Within rev-vdW-DF2, the band of the Mo-O stretch of O bonded to three Hf and Mo (mixed with the symmetric Mo-F stretch of F bonded to Hf and Mo; one mode per cell) at the reacting site after the step O-H* + MoF6 → O-MoF5* + HF on hydroxylated monoclinic HfO$_2$($\bar{1}$11) slab carrying 2.3 bridging and 2.3 terminal OH groups per square nanometer (supercell cross-section 1.3 nm²) (remark: other bonds also changed, which the equation doesn't show; the product may have lower forms) is found to have an average length of the bonds undergoing the stretching vibration of 2.050 Å. Within rev-vdW-DF2, the band of the Si-O stretch of OH bonded to Si (mixed with the bend of OH bonded to Si; motion of the slab's own bonds; the higher in wavenumber of 2 such; one mode per cell) at the reacting site after the step O-Hf(C5H5)(NMe2)2* → O-HfH(C5H5)(NMe2)* + MeN=CH2 (earlier: HfCp(NMe2)3 binds at O-H and loses NMe2 as HNMe2) on α-cristobalite SiO2(101) with 4.9 single silanols per nm² (1.6 nm² cell) (remark: the product may have lower forms) is found to have an average length of the bonds undergoing the stretching vibration of 1.626 Å. The band of the Hf-O stretch of O bonded to Ga and Hf (mixed with the Ga-O stretch of O bonded to Ga and Hf; one mode per cell) at the reacting site after the step O-H* + HfCl4 → O-HfCl3* + HCl on a-InGaZnO$_4$ (6.9 OH/nm²) (supercell cross-section 1.2 nm²) was studied in rev-vdW-DF2 (remark: one small patch, and a learned potential made the glass; the product may have lower forms), where its average length of the bonds undergoing the stretching vibration equals 1.877 Å. The band of the symmetric Sn-H stretch of SnH2 bonded to Ge (one mode per cell) at the reacting site after the step SnH4(g) → SnH3* + H* (at neighbouring atoms of two dimers in one row (bare Si and bare Ge)) on bare Si(001) slab with the (2×1) reconstruction (supercell cross-section 2.4 nm²) was studied in PBEsol (remark: the product may have lower forms), where its average length of the bonds undergoing the stretching vibration equals 1.725 Å. Within r2SCAN+rVV10, the band of the Si-N stretch of NH bonded to Hf and Si (one mode per cell) at the reacting site after the step N-Hf(NH2)(NMe2)2* + NH3 → N-Hf(NH2)2(NMe2)* + HNMe2 (earlier: Hf(NMe2)4 binds at N-H and loses NMe2 as HNMe2, then NH3 replaces the grafted group's NMe2 with NH2, releasing HNMe2) on β-Si$_3$N$_4$(0001) with NH$_2$ and NH coverages of 6.0 and 6.0 nm⁻² (supercell cross-section 1.5 nm²) (remark: the product may have lower forms) is found to have an average length of the bonds undergoing the stretching vibration of 1.692 Å, a Cartesian spring constant between the bonded atoms along the internuclear axis of 22.7 eV/Å² and a relative weight of the specified vibration in the band of 40 %. Within r2SCAN+rVV10, the band of the symmetric C-H stretch of CH3 bonded to C (one mode per cell) at the reacting site after the step AlMe2(OiPr) → AlMe(OiPr)* + Me* on uncovered (0001) face of ruthenium (supercell cross-section 1.0 nm²) (remark: the product may have lower forms) is found to have an average length of the bonds undergoing the stretching vibration of 1.093 Å and a Cartesian spring constant between the bonded atoms along the internuclear axis of 29.9 eV/Å². Within PBEsol, the band of the O-C stretch of CH3 bonded to O (one mode per cell) at the reacting site before the step OMe* → H2C=O* + H* (earlier: OMe is adsorbed alone) on uncovered (110) face of molybdenum (supercell cross-section 1.1 nm²) is found to have an average length of the bonds undergoing the stretching vibration of 1.436 Å. Within PBEsol, the band of the symmetric C-H stretch of CH3 bonded to Al and Ir (one mode per cell) at the reacting site before the step Cl* + AlMe2* → AlMe2Cl (earlier: AlMe2Cl monomer dissociates at its bond to Cl) on bare Ir(111) (1.0 nm² cell) is found to have an average length of the bonds undergoing the stretching vibration of 1.111 Å.